Computed values

We ran DFT-HSE06 on Ba2MoO4 (space group I4/mmm) (remark: doubtful: a missing or small moment may come from starting with too little spin, or none) and found that its theoretical band gap is 0.0 eV.

We ran DFT-HSE06 on Hg2AlGa3Se4 (space group Cm) and found that its theoretical band gap is 1.9 eV.

When Al4Se3S3 (space group Cm) is calculated with optB88-vdW, the theoretical band gap is 2.3 eV.

When a Hg3SSe2(010) slab (space group Cc) (12.8 Å thick film) is calculated with DFT (LDA), the theoretical band gap is 0.3 eV.

When a (100) slab of Lu2Ni2In (thickness of about 7 Å, with substitution of the outermost Lu by La) is calculated with PBEsol+DMFT, the theoretical band gap is 0.0 eV.

We ran r²SCAN+SOC on Pb3CdSnTe5 (space group Cm) and found that its theoretical band gap is 0.2 eV.

When RhGaSb (space group F-43m) is calculated with EV93, the theoretical band gap is 0.0 eV.

When the (010) surface of RuPtO4 (space group P21/c) (9.0 Å film) is calculated with DFT (LDA), the theoretical band gap is 0.0 eV.

When a Hf2TiN(010) slab (space group Immm) (10.2 Å thick film) is calculated with HSE12s, the theoretical band gap is 0.0 eV.

When TiTa2Ru4Al (space group R-3m) is calculated with HISS, the theoretical band gap is 0.0 eV.

We ran HSE12s on Rb2CdPb (space group Cmcm) and found that its theoretical band gap is 0.3 eV.

We ran HISS on a Mg2SeTe(11-20) slab (space group P3m1) (8.8 Å thick film) and found that its theoretical band gap is 3.8 eV.